Formula	Space group	Theory	Remark	ΔH_mix relative to BAs (F-43m) and BSb (F-43m) [meV/atom]
B4SbAs3	P-43m	HSE03	doubtful: it includes the strain energy of another functional's geometry	52.63